Computed values

Task: estimate the PBEsol result for In4PAs3 (space group No. 38).
Answer: formation enthalpy -0.19 eV atom⁻¹

Q: What does rVV10 give for C7H5Br2NO2 (space group P-1) (+3% uniaxial strain along [001], other dimensions held)?
A: The m_h* (harmonic average over directions) is 3.122 m_e, the E_strained − E_unstrained is 0.598 meV/atom and the uniaxial normal stress (compression negative) is 0.495 GPa.

Q: What does WC give for Cs2LiInCl6 (space group No. 225) (same cell size and shape as Cs2LiFeCl6)?
A: The m_e* is 0.48 m_e.

Task: estimate the LDA result for CoCu (space group No. 164).
Answer: electronic density of states near the Fermi level (within about 0.4 eV) 1.055 states/eV per atom, near-E_F spin polarization -64.91 % and largest single-site spin moment (m_max) 1.588 μB

Q: What does r²SCAN give for RuAl2 (space group No. 139) ((100) in-plane biaxial strain of +1.5%, no out-of-plane cell relaxation)?
A: The E_strained − E_unstrained is 7.860 meV/atom and the mean in-plane stress (negative in compression) is 6.056 GPa.

Task: estimate the PET-OMat-S (machine-learned potential) result for CaFeOTe (space group P21/m).
Answer: average volume per atom 21.3 Å^3/atom

Q: What does PBEsol give for NaAlTe2 (space group No. 164)?
A: The average volume per atom is 26.5 Å^3/atom.

Task: estimate the MACE-MPA-0 (machine-learned potential) result for W2Co3PtNi2 (space group No. 25) (remark: without LO-TO splitting).
Answer: highest phonon wavenumber at q = 0 (without LO–TO splitting) 244 cm^-1

Task: estimate the PET-OMat-S (machine-learned potential) result for Ta5W2 (space group No. 12) (-1.5% biaxial strain parallel to (001)).
Answer: average volume per atom 17.4 Å^3/atom

Task: estimate the rVV10 result for SiI3F (space group No. 62) (at a pressure of 4.5 GPa) (remark: doubtful).
Answer: m_h* (harmonic average over directions) 0.719 m_e

Task: estimate the r²SCAN result for HfZrV6Ge4 (space group Amm2).
Answer: average volume per atom 15.4 Å^3/atom

Q: What does r2SCAN-L give for MgIrNiGa (space group No. 216)?
A: The electronic density of states near the Fermi level (within about 0.2 eV) is 0.450 states/eV per atom and the avg. Fermi velocity v_F is 4.910 10⁵ m/s.

Task: estimate the GW (G₀W₀@HSE06) result for Sr3ZrTi2O9 (space group No. 164) (same cell size and shape as Ba3ZrTi2O9).
Answer: computed direct gap E_g,dir 4.317 eV

Task: estimate the PET-OMat-S (machine-learned potential) result for VMnPt4Al2 (space group No. 99).
Answer: formation enthalpy -0.70 eV atom⁻¹

Task: estimate the HSE06 result for La3Pd4Cu4 (space group No. 71) (+0.5% uniaxial deformation along [100]).
Answer: computed electronic band gap 0.00 eV

Task: estimate the PBEsol result for Mg2ZnAl2 (space group No. 10) (remark: doubtful).
Answer: electronic density of states near the Fermi level (within about 0.2 eV) 0.390 states/eV per atom

Task: estimate the MACE-MPA-0 (machine-learned potential) result for RhCo3Al4 (space group No. 123).
Answer: polycrystalline shear modulus in the Voigt-Reuss-Hill approximation 111.0 GPa, Young's modulus (Voigt–Reuss–Hill average) 279.3 GPa, elastic constant C11 315.6 GPa, elastic constant C12 129.1 GPa, elastic constant C13 135.8 GPa and elastic constant C33 298.8 GPa

Task: estimate the MACE-MPA-0 (machine-learned potential) result for TiCo2Sn (space group No. 123) (+0.5% biaxial strain parallel to (001)).
Answer: E_strained − E_unstrained 0.574 meV/atom and mean in-plane stress (negative in compression) 1.302 GPa

Q: What does B1WC give for Na2Mn3Cl8 (space group R-3m) (spins parallel)?
A: The largest single-site spin moment (m_max) is 4.527 μB.

Task: estimate the HSE06 result for W3Ru3AgAl (space group No. 25).
Answer: average volume per atom 14.9 Å^3/atom

Q: What does PET-OMat-S+D3(BJ) (machine-learned potential) give for C32H34N2O2S2 (space group No. 2) (at a pressure of 1.5 GPa) (remark: without LO-TO splitting)?
A: The highest phonon wavenumber at q = 0 (without LO–TO splitting) is 3169 cm^-1.

Q: What does HSE06+D3(BJ) give for Sb2Se3 (space group P-3m1)?
A: The formation enthalpy is -0.26 eV atom⁻¹.
Experiment gives Sb2Se3 (Pnma) a formation enthalpy of -127.7 kJ/mol (298 K).

Q: What does HSE06 give for Sn2FeTe2F2 (space group No. 115) (remark: doubtful: the cell isn't fully relaxed)?
A: The largest single-site spin moment (m_max) is 3.535 μB.

Task: estimate the WC result for FeTlAl (space group I4mm).
Answer: electronic density of states near the Fermi level (within about 0.2 eV) 0.987 states/eV per atom, avg. Fermi velocity v_F 1.908 10⁵ m/s, near-E_F spin polarization -59.27 % and largest single-site spin moment (m_max) 1.325 μB